Simulation summary

Task: estimate the r2SCAN+rVV10 with HSE06 band edges result for tetragonal HfSiO4(100) grown on tetragonal AgGaSe2(101).
Answer: VBO (HfSiO4 − AgGaSe2) -3.43 eV and CBO (HfSiO4 − AgGaSe2) 2.47 eV